DFT results

the reaction CH3NCH* → CH3NC* + H* on Al/Ir-terminated IrAl(110)
functional: harmonic transition-state theory on rev-vdW-DF2
remark: this method missed its lab check on barriers
log10 of the forward rate constant in s⁻¹ (200 °C): 2.8
log10 of the forward rate constant in s⁻¹ (300 °C): 4.7
log10 of the forward rate constant in s⁻¹ (400 °C): 6.0
log10 of the backward rate constant in s⁻¹ (300 °C, per site at unit coverages): -0.7

elementary step CH₂C(C)C(C)CH* + * → CH₂CC* + CHCC* on Ru(101̄1)
functional: harmonic transition-state theory on rev-vdW-DF2
remark: this method missed its lab check on barriers
log10 of the forward rate constant in s⁻¹ (200 °C): 5.0
log10 of the forward rate constant in s⁻¹ (300 °C): 6.5
log10 of the forward rate constant in s⁻¹ (400 °C): 7.6
log10 of the backward rate constant in s⁻¹ (300 °C, per site at unit coverages): 3.9

surface reaction H₂O* + Cl* → HCl* + OH* on the Ru/Si-terminated (110) surface of CsCl-type RuSi
functional: harmonic transition-state theory on rev-vdW-DF2
remark: this method missed its lab check on barriers
log10 of the forward rate constant in s⁻¹ (200 °C, per site at unit coverages): 7.9
log10 of the forward rate constant in s⁻¹ (300 °C, per site at unit coverages): 8.8
log10 of the forward rate constant in s⁻¹ (400 °C, per site at unit coverages): 9.5
log10 of the backward rate constant in s⁻¹ (300 °C, per site at unit coverages): 12.8

dissociation of AlH(N(CH₃)₃)* into Al(N(CH₃)₃)* and H* on Al/Ni-terminated NiAl(110)
functional: harmonic transition-state theory on RPBE//rev-vdW-DF2
log10 of the forward rate constant in s⁻¹ (200 °C): 10.3
log10 of the forward rate constant in s⁻¹ (300 °C): 10.8
log10 of the forward rate constant in s⁻¹ (400 °C): 11.2
log10 of the backward rate constant in s⁻¹ (300 °C, per site at unit coverages): 10.9

reaction CO* → C* + O* on Si-terminated MnP-type RhSi(011) (axes b < a < c)
functional: harmonic transition-state theory on r2SCAN+rVV10//rev-vdW-DF2
remark: the same calculation in rev-vdW-DF2 missed its lab check on barriers; a much lower path may exist
log10 of the forward rate constant in s⁻¹ (200 °C): -14.7
log10 of the forward rate constant in s⁻¹ (300 °C): -10.0
log10 of the forward rate constant in s⁻¹ (400 °C): -6.7
log10 of the backward rate constant in s⁻¹ (300 °C, per site at unit coverages): 3.6
log10 of the reaction probability per collision from the gas (300 °C): -15.0

reaction Ni(Me-amd)* + H* → Ni* + HMe-amd* on Si-terminated NiSi2(111), HMe-amd: N,N'-dimethylacetamidine, Me-amd: N,N'-dimethylacetamidinate
functional: harmonic transition-state theory on rev-vdW-DF2
remark: this method missed its lab check on barriers
log10 of the forward rate constant in s⁻¹ (200 °C, per site at unit coverages): -3.5
log10 of the forward rate constant in s⁻¹ (300 °C, per site at unit coverages): -0.6
log10 of the forward rate constant in s⁻¹ (400 °C, per site at unit coverages): 1.4
log10 of the backward rate constant in s⁻¹ (300 °C, per site at unit coverages): 6.4

reaction CH₃CH(CH₃)NC* + O* → CH₃CH(CH₂)NC* + OH* on the Ni(111) surface
functional: harmonic transition-state theory on optB88-vdW//rev-vdW-DF2
remark: the same calculation in rev-vdW-DF2 missed its lab check on barriers
log10 of the forward rate constant in s⁻¹ (200 °C, per site at unit coverages): -3.6
log10 of the forward rate constant in s⁻¹ (300 °C, per site at unit coverages): -0.8
log10 of the forward rate constant in s⁻¹ (400 °C, per site at unit coverages): 1.1
log10 of the backward rate constant in s⁻¹ (300 °C, per site at unit coverages): 4.9

reaction AlH(dmap)* → AlH* + dmap* on Al-terminated θ-CuAl2(001), dmap: 1-dimethylamino-2-propoxide
functional: harmonic transition-state theory on r2SCAN+rVV10//rev-vdW-DF2
remark: the same calculation in rev-vdW-DF2 missed its lab check on barriers; DFT didn't follow the whole path
log10 of the forward rate constant in s⁻¹ (200 °C): -2.7
log10 of the forward rate constant in s⁻¹ (300 °C): 0.0
log10 of the forward rate constant in s⁻¹ (400 °C): 1.9
log10 of the backward rate constant in s⁻¹ (300 °C, per site at unit coverages): 0.7

the reaction Hhfac* → hfac* + H* on Ir(111), Hhfac: hexafluoroacetylacetone (enol), hfac: hexafluoroacetylacetonate
functional: harmonic transition-state theory on optB88-vdW//rev-vdW-DF2
remark: the same calculation in rev-vdW-DF2 missed its lab check on barriers
log10 of the forward rate constant in s⁻¹ (200 °C): 7.7
log10 of the forward rate constant in s⁻¹ (300 °C): 8.7
log10 of the forward rate constant in s⁻¹ (400 °C): 9.5
log10 of the backward rate constant in s⁻¹ (300 °C, per site at unit coverages): 7.5
log10 of the reaction probability per collision from the gas (300 °C): 0.0

loss of one F atom from adsorbed MoF₅ to the Mo(110) surface, leaving MoF₄* and F*, at a boron precoverage of 23.2 atoms per nm², cell cross-section 1.12 nm^2
functional: harmonic transition-state theory on RPBE//rev-vdW-DF2
remark: a ligand has nearly left the adsorbed molecule; the saddle has no imaginary mode on a rigid slab
log10 of the forward rate constant in s⁻¹ (200 °C): 12.8
log10 of the forward rate constant in s⁻¹ (300 °C): 12.8
log10 of the forward rate constant in s⁻¹ (400 °C): 12.8

formation of Al(N(CH₃)₂)2F* and TiF₃* from Al(N(CH₃)₂)2* and TiF₄* on the Al termination of γ-TiAl(110)
functional: harmonic transition-state theory on RPBE//rev-vdW-DF2
log10 of the forward rate constant in s⁻¹ (200 °C, per site at unit coverages): 6.5
log10 of the forward rate constant in s⁻¹ (300 °C, per site at unit coverages): 7.6
log10 of the forward rate constant in s⁻¹ (400 °C, per site at unit coverages): 8.4

the reaction CH3C(CH2)NC(CH3)NC(CH2)CH3* → CH3C(CH2)NC(CH3)NCCH3* + CH2* on Ni-terminated δ-Ni2Si(100) (axes b < a < c)
functional: harmonic transition-state theory on rev-vdW-DF2
remark: this method missed its lab check on barriers
log10 of the forward rate constant in s⁻¹ (200 °C): -3.2
log10 of the forward rate constant in s⁻¹ (300 °C): -0.3
log10 of the forward rate constant in s⁻¹ (400 °C): 1.8
log10 of the backward rate constant in s⁻¹ (300 °C, per site at unit coverages): 9.1

reaction Rh(cod)(Cp)* → Rh(cyclo[CCHCHCHCH])(cod)* + H* on Rh(111) precovered with 5.1 H per nm², 1.57 nm² cell, cod: 1,5-cyclooctadiene
functional: harmonic transition-state theory on optB88-vdW//rev-vdW-DF2
remark: the same calculation in rev-vdW-DF2 missed its lab check on clean surfaces' barriers; the barrier may be too high, as the path starts above the reactants' lowest state; may be too fast, as any rise to the separated fragments isn't counted
log10 of the forward rate constant in s⁻¹ (200 °C): 10.7
log10 of the forward rate constant in s⁻¹ (300 °C): 11.1
log10 of the forward rate constant in s⁻¹ (400 °C): 11.4

RhF₂(ads) → RhF(ads) + F(ads) on RhAl(110) with mixed Al/Rh termination
functional: harmonic transition-state theory on rev-vdW-DF2
remark: this method missed its lab check on barriers; further bonds break past the saddle
log10 of the forward rate constant in s⁻¹ (200 °C): 8.6
log10 of the forward rate constant in s⁻¹ (300 °C): 9.5
log10 of the forward rate constant in s⁻¹ (400 °C): 10.1
log10 of the backward rate constant in s⁻¹ (300 °C, per site at unit coverages): 9.2

reaction Ti(N(CH3)2)4* → Ti(N(CH3)2)3* + N(CH3)2* on Si-terminated C49-TiSi2(021) (axes a < c < b)
functional: harmonic transition-state theory on r2SCAN+rVV10//rev-vdW-DF2
remark: the same calculation in rev-vdW-DF2 missed its lab check on barriers
log10 of the forward rate constant in s⁻¹ (200 °C): 8.5
log10 of the forward rate constant in s⁻¹ (300 °C): 9.3
log10 of the forward rate constant in s⁻¹ (400 °C): 9.9
log10 of the backward rate constant in s⁻¹ (300 °C, per site at unit coverages): -2.0
log10 of the reaction probability per collision from the gas (300 °C): 0.0

hydrogen loss from adsorbed CH₂OH (CH₂OH* → HCHO* + H*) on the Ni/Si-terminated NiSi(010) slab with bulk axes b < a < c
functional: harmonic transition-state theory on RPBE//rev-vdW-DF2
log10 of the forward rate constant in s⁻¹ (200 °C): 10.4
log10 of the forward rate constant in s⁻¹ (300 °C): 10.8
log10 of the forward rate constant in s⁻¹ (400 °C): 11.2
log10 of the backward rate constant in s⁻¹ (300 °C, per site at unit coverages): 2.4